DFT results

Th$_2$Sn (211) [I4/mcm, No. 140] was studied in GGA-PBE, where its surface energy per unit area equals 1.12 J/m².
Within GGA-PBE, the RhMg (B$_2$) structure at a richness in magnesium of 0.8 is found to have an average work function of 3.08 eV, a spread in electron work function (EWF) of 0 meV and a mean value of the surface stress of -0.347 N/m.
Within HSE, LiYTe$_2$ [I4$_1$/amd, No. 141] is found to have a theoretical E$_{gap}$ of 1.56 eV.
WAlB [Cmcm, No. 63] was studied in r²SCAN, where its formation energy from the elements equals -0.33 eV atom⁻¹.